First-principles data

In the lab, SnWO4 (β, P213) shows a band gap of 2.7 eV (approximate). According to G0W0 from r2SCAN, SnWO4 (Pnna) (start: r²SCAN) has a lowest direct r2SCAN+G0W0 bandgap of 2.95 eV and a difference between the direct and fundamental band gaps (G0W0 from r2SCAN) of 0.02 eV.